First-principles data

Q: What does rev-vdW-DF2 give for rhombohedral As2BrCa4H in R-3m, No. 166?
A: The formation energy is -1.3 eV per atom.

Task: estimate the AM05 result for tetragonal BaGa3Pt in I4mm, No. 107.
Answer: formation energy -0.6 eV per atom

Task: estimate the SOGGA result for trigonal Pb5S4Se2Sn in P-3m1, No. 164.
Answer: formation energy -0.5 eV per atom

Q: What does DFT (PBEsol) give for hexagonal Ni2PdSn in P63/mmc, No. 194?
A: The formation energy is -0.2 eV per atom.

Task: estimate the DFT (PBEsol) result for HfZr3Zn4 in Im-3m.
Answer: formation energy -0.3 eV per atom

Task: estimate the DFT (r2SCAN) result for trigonal BaMgO8Si2Zn2 in P-3, No. 147.
Answer: formation energy -2.7 eV per atom

Task: estimate the hybrid DFT (HSE06) result for tetragonal MgS2SeSn2 in I4/mmm, No. 139.
Answer: formation energy -0.7 eV per atom

Q: What does DFT (r2SCAN) give for tetragonal ErFSe in P4/nmm, No. 129?
A: The formation energy is -2.9 eV per atom.

Q: What does DFT (PBEsol) give for tetragonal Hg2Sb4SiSn in I-4, No. 82?
A: The formation energy is 0.1 eV per atom.

Task: estimate the r²SCAN+D3(BJ) result for rhombohedral CuS3Sn in R-3, No. 148.
Answer: formation energy -0.3 eV per atom

Q: What does DFT (r2SCAN) give for rhombohedral AlCTi2 in R3m, No. 160?
A: The formation energy is -0.8 eV per atom.

Task: estimate the DFT (r2SCAN) result for orthorhombic AsGa3In2Sb4 in Imm2, No. 44.
Answer: formation energy -0.2 eV per atom